Computed values

- trigonal Mo1 S2 Te2 Ti1 (P3m1), Ga_{Ti}, 1 in 4: PBE+D3(BJ) a 3.391 Å, cell parameter along the c axis 13.08 Å, mean dopant-site bond length (CN = 3) 2.257 Å, per-atom volume change ΔV/V_0 2.413 %
- trigonal As1 O6 Pb1 Sb1 (P312): GGA-PBEsol harmonic mean of the directional hole effective masses 0.657 m0
- Al1 N3 Sc2, (10-10) film, about 8 Å thick ({211} on the underlying cubic axes): GGA-PBEsol VBM depth below vacuum 3.72 eV
- tetragonal As2 Co1 Li2 Mn1 (P4̄m2): GGA-PBE (remark: doubtful) formation energy from the elements -0.50 eV atom⁻¹
- rhombohedral ordered LiTa₀.₅Nb₀.₅O₃ (R3̄): GGA-PBE harmonic mean of the directional hole effective masses 1.868 m0, polycrystalline shear modulus in the Voigt-Reuss-Hill approximation 98.52 GPa, VRH Young's modulus 240.5 GPa, stiffness matrix element C11 264.6 GPa, stiffness matrix element C12 50.41 GPa, stiffness matrix element C13 97.85 GPa
- HPbOCl (C2/m), sheet, 1 layer: LAK VBM depth below vacuum 6.22 eV
- tetragonal B1 Ni2 (I4/mcm), V_{Ni}×, 24-atom cell, B-rich: SevenNet-0 (machine-learned potential) formation energy E_f 0.68 eV
- In2GaP3 (Imm2), (100) surface, 8.1 Å film: GGA-PBEsol EA 4.02 eV